Calculated properties

Within r2SCAN, CaAuHg$_3$ intermetallic in I4mm, tetragonal is found to have a crystal density of 11.22 g/cc, an avg. NN distance r$_{NN}$ of 2.883 Å, an a of 4.285 Å, a unit cell dimension c of 13.52 Å and an average distance from the Hg site to its first coordination shell of 2.976 Å.
MgScPtAg intermetallic in F$\bar{4}$3m, cubic was studied in r2SCAN, where its crystal density equals 8.786 g/cc, its avg. NN distance r$_{NN}$ equals 2.837 Å, its a equals 6.553 Å and its average nearest-neighbor distance at the 8-coordinate Ag site equals 2.837 Å.